Computed values

monoclinic NiScRhO₅ [P2₁/c] was studied in HSE, where its computed band gap equals 0.64 eV.